r2SCAN with HSE06 band edges gives Se on P's site in BaPt2P3 (P21/c) (site 4e at 0.07 0.12 0.57) a (0/+) charge transition level above the VBM of 0.46 eV and a (0/+) charge transition level below the CBM of 0.01 eV.
r2SCAN+U predicts that the (110) face of TiTaO4 (#109) (2 O termination above TiTa, from the bulk band edges) has an electron affinity (EA) of 4.21 eV.
DFT-r2SCAN gives the (110) surface of V4MoFe (P4/mmm) (ending in V4MoFe over V4MoFe) a surface relaxation Δz of the outer V atoms (relative to the slab center, outward positive) of -0.05 Å, a surface relaxation Δz of the outer Mo atoms (relative to the slab center, outward positive) of 0.04 Å and a surface relaxation Δz of the outer Fe atoms (relative to the slab center, outward positive) of -0.17 Å.
DFT-r2SCAN predicts that the (110) surface of TaH2 (Fm-3m) (ending in half a plane of TaH2 over TaH2) has a surface relaxation Δz of the outer H atoms (relative to the slab center, outward positive) of 0.03 Å and a surface relaxation Δz of the outer Ta atoms (relative to the slab center, outward positive) of -0.39 Å.
DFT-r2SCAN gives the (211) face of LaCu7O12 (#204) (O termination above LaCu (out of LaCu3), O, O and O) a WF of 5.25 eV.
DD-RSH-CAM predicts that the O vacancy in BaTeO3 (#11) (atomic position 2e: 0.85, 0.25, 0.89) (remark: further charges may be stable) has a (0/2+) charge transition level above the VBM of 2.86 eV, a (0/2+) charge transition level below the CBM of 2.22 eV, a (-/0) charge transition level above the VBM of 4.61 eV and a (-/0) charge transition level below the CBM of 0.48 eV.
DFT-HSE06 predicts that the (100) face of GaAl3P4 (#215) (Al (out of GaAl) termination above 2 P, from the bulk band edges) has an ionisation energy of 5.82 eV.
DFT-r2SCAN predicts that the (100) surface of Sr (Fm-3m) (ending in Sr over Sr) has an average surface stress (fxx + fyy)/2 (positive in tension) of 0.2 N/m.
r2SCAN+rVV10 predicts that the (011) face of CsTbSiS4 (#19) (S (out of 3 S) termination above a half layer of Tb, S, Si, 2 S (out of 3 S) and Cs) has a surface relaxation Δz of the outer S atoms (relative to the slab center, outward positive) of -0.11 Å.
DFT-r2SCAN gives the (10-11) face of NiNb4S8 (#194) (a half layer of S termination above Ni, 2 S, 2 S and 4 Nb and, on the other side, a half layer of S termination above 2 S and 4 Nb) a surface energy averaged over both terminations of 0.98 J/m2 and an average isotropic surface stress (positive = tensile) of 1.1 N/m.
DFT-r2SCAN predicts that the (001) face of cuprorivaite (CaCuSi4O10) (a half layer of Ca termination above CuO4) has an average surface stress (fxx + fyy)/2 (positive in tension) of -1.6 N/m.
r2SCAN+rVV10 gives RbInGe2Br8 (#2) a minimum germanium–bromine bond distance d_min of 2.45 Å, a minimum indium–bromine bond distance d_min of 2.54 Å and a minimum rubidium–bromine bond distance d_min of 3.40 Å.
r2SCAN+rVV10 predicts that the (001) face of TlCdBr3 (#62) (Br termination above Tl) has a surface energy per unit area of 0.24 J/m2.
DFT-r2SCAN gives Ag and Ga on each other's sites in Ba2AgGa3Al4 (P-4m2) (charge: 0) a ΔE for site exchange of a nearby atom pair of -0.05 eV.
DFT-r2SCAN predicts that the (100) face of La2Pd4InSn3 (#115) (LaPd2Sn2 termination above LaPd2InSn and, on the other side, LaPd2InSn termination above LaPd2Sn2) has a surface energy averaged over both terminations of 1.08 J/m2 and an average isotropic surface stress (positive = tensile) of 1.4 N/m.
r2SCAN+rVV10 gives the (011) face of Cu2GeTe3 (#44) (Cu termination above Te) a WF of 4.18 eV.